* cubic Ga₇AlAs₈ [F-43m], interstitial Au atom, an ordered alloy: r2SCAN meta-GGA net atomic charge of Au from Bader analysis, defect charge state +1 -0.47 e, net atomic charge of Au from Bader analysis, defect charge state -1 -0.36 e
* rhombohedral LAO, interstitial Au atom: r2SCAN meta-GGA net atomic charge of Au from Bader analysis, defect charge state +3 1.04 e, net atomic charge of Au from Bader analysis, defect charge state +2 0.71 e, net atomic charge of Au from Bader analysis, defect charge state +1 0.36 e